Computed values

1. SrY3In2 (Pmc2_1, no. 26): PET-OMAD-S (machine-learned potential) bulk elastic modulus 40 GPa
2. Ag2GaBO4 (I-4): r²SCAN formation energy -1.50 eV atom⁻¹